HSE06 hybrid DFT run on CaZnSn (space group P63mc), (10-10) slab, 4.0 Å film finished: workfunction = 3.38 eV
BEEF-vdW run on TiNbMo2N4 (space group P-6m2), (11-20) slab, 7.1 Å film finished: workfunction = 4.05 eV
SG4 run on Ti4Nb4Rh (space group I4/mmm), (100) slab, 9.6 Å film finished: workfunction = 3.38 eV
GGA-PBEsol run on Ti2InS (space group R3m), (11-20) slab, 6.7 Å film finished: workfunction = 4.06 eV
r2SCAN meta-GGA run on Ca4SnP (space group P4/mmm), (101) surface, 12.3 Å film finished: workfunction = 1.99 eV
GGA-PBEsol run on Y2HfGa2 (space group P4/mbm), (100) slab, 10.9 Å film finished: workfunction = 3.17 eV
GGA-PBEsol run on NbMo2SSe5, neutral S-on-Se antisite defect (site 2 of 5) in a sheet, 27-atom cell finished: workfunction = 5.47 eV
r2SCAN meta-GGA run on Pt2Cu (space group Cmcm), (001) surface, 9.7 Å film finished: workfunction = 5.41 eV
mBEEF run on RbSb2 (space group C2/m), (110) surface, 4.0 Å film finished: workfunction = 3.44 eV
HSE06 hybrid DFT run on Fe2Al (space group I41/amd), (001) slab, 11.2 Å film (remark: doubtful) finished: workfunction = 4.56 eV
r2SCAN meta-GGA run on YCoAl2, (001) slab, about 14 Å thick, with Si for the outermost Al finished: workfunction = 4.37 eV
GGA-PBEsol run on LaRu2Si2N (space group I4/mmm), (100) surface, 4.1 Å film finished: workfunction = 4.30 eV
SCAN+rVV10 run on Rh2InSn (space group I4/mmm), (100) slab, 8.7 Å film finished: workfunction = 4.75 eV
GGA-PBEsol run on PrFeSi (space group P4/nmm), (100) slab, 4.0 Å film (remark: doubtful) finished: workfunction = 3.22 eV
r2SCAN+rVV10 run on Mn3Cu4Ge2 (space group P-62m), (10-10) surface, 17.9 Å film finished: workfunction = 4.41 eV
HSE12s run on Sc2ZnAl2 (space group P4/mbm), (100) surface, 9.8 Å film finished: workfunction = 3.52 eV